CdSe in R3m was studied in r²SCAN and r²SCAN+rVV10, where its highest polar longitudinal optical phonon frequency equals 206 cm-1. As measured, CdSe (P63mc) has a zone-centre LO phonon of 210 cm⁻¹ (bulk, Raman). Within r²SCAN+U and HSE06, CrTaO4 in I41md is found to have a highest polar longitudinal optical phonon frequency of 817 cm-1. SrCa8Sb6 in R-3 was studied in r²SCAN and r²SCAN+rVV10, where its highest polar longitudinal optical phonon frequency equals 222 cm-1. M'-ErTaO4 was studied in r²SCAN, where its highest polar longitudinal optical phonon frequency equals 833 cm-1. Ca4Ta2O9 in P21/c was studied in r²SCAN, where its highest polar longitudinal optical phonon frequency equals 817 cm-1. Within r²SCAN, AgGaO2 in I-42d is found to have a highest polar longitudinal optical phonon frequency of 730 cm-1. Within r²SCAN and r²SCAN+rVV10, Ba2GeTe2F2 in P-4m2 is found to have a highest polar longitudinal optical phonon frequency of 322 cm-1. Within r²SCAN and r²SCAN+rVV10, BaSb2F12 in P-1 is found to have a highest polar longitudinal optical phonon frequency of 722 cm-1.